Ni$_{2}$TaAl intermetallic (P4/mmm); rSCAN; DOS within ~0.2 eV of E$_{F}$: 0.639 states/eV per atom; Fermi velocity averaged over the Fermi surface: 4.735 10⁵ m/s
Ni$_{3}$Al$_{5}$ intermetallic (C2/m), +1.5% (001) biaxial strain; PBEsol; DOS within ~0.2 eV of E$_{F}$: 0.326 states/eV per atom; strain energy: 2.869 meV/atom; mean biaxial stress (tension positive): 2.378 GPa
Ba2Pd6SiAs (R-3m); r²SCAN; DOS within ~0.2 eV of E$_{F}$: 0.403 states/eV per atom; G$_{H}$: 25.52 GPa; Young's modulus (Voigt–Reuss–Hill average): 70.22 GPa; elastic stiffness coefficient c$_{11}$: 141.4 GPa; elastic stiffness coefficient c$_{12}$: 73.62 GPa; elastic stiffness coefficient c$_{13}$: 72.05 GPa
V2MoTiN4 (P-6m2); vdW-DF3-opt1; DOS within ~0.2 eV of E$_{F}$: 0.565 states/eV per atom
HfO (hafnium monoxide) (P$\bar{6}$2m), under uniaxial strain of -3% in the [11$\bar{2}$0] direction, other dimensions fixed; PBEsol; DOS within ~0.2 eV of E$_{F}$: 0.028 states/eV per atom; strain energy: 13.98 meV/atom; tension-positive uniaxial stress: -12.46 GPa
MgSc4Ir2 (R-3m); rMS-RPBEl; DOS within ~0.2 eV of E$_{F}$: 0.871 states/eV per atom
strontium iridium oxide (Sr$_{6}$IrO) (P$\bar{3}$1m), [0001] axis strained uniaxially by -0.8%; LDA+SOC; DOS within ~0.2 eV of E$_{F}$: 0.651 states/eV per atom; strain energy: 0.428 meV/atom; tension-positive uniaxial stress: -0.483 GPa
Gd$_{4}$BiSbO$_{4}$ (P4/mmm); r²SCAN; DOS within ~0.2 eV of E$_{F}$: 0.134 states/eV per atom; DOS spin polarization near E$_{F}$: -2.65 %; G$_{H}$: 34.71 GPa; Young's modulus (Voigt–Reuss–Hill average): 89.99 GPa; elastic stiffness coefficient c$_{11}$: 134.8 GPa; elastic stiffness coefficient c$_{12}$: 70.53 GPa